Computed values

1. tetragonal intermetallic TiZn2Sn in P4/mmm, Mössbauer hyperfine parameters of 119Sn: r2SCAN isomer shift against CaSnO3 or SnO2 (Sn) 1.71 mm/s, quadrupole splitting (Sn) -1.38 mm/s, field gradient Vzz (Sn) 16.6 ×10²¹ V/m², field gradient's asymmetry (Sn) 0.00
2. monoclinic intermetallic Ti8AuSn2 in C2/m, Mössbauer hyperfine parameters of 119Sn: r2SCAN isomer shift against CaSnO3 or SnO2 (Sn) 1.60 mm/s, quadrupole splitting (Sn) -0.30 mm/s, field gradient Vzz (Sn) 3.36 ×10²¹ V/m², field gradient's asymmetry (Sn) 0.72
3. Sc3RhPd2Sn3 in P-62m, 119Sn Mössbauer spectrum: r2SCAN isomer shift against CaSnO3 or SnO2 (Sn) 1.61 mm/s, quadrupole splitting (Sn) -0.75 mm/s, field gradient Vzz (Sn) 8.83 ×10²¹ V/m², field gradient's asymmetry (Sn) 0.36
4. orthorhombic Hf3SnB (hafnium tin boride) in Cmcm, Mössbauer hyperfine parameters of 119Sn: r2SCAN isomer shift against CaSnO3 or SnO2 (Sn) 1.72 mm/s, quadrupole splitting (Sn) -1.38 mm/s, field gradient Vzz (Sn) 15.6 ×10²¹ V/m², field gradient's asymmetry (Sn) 0.63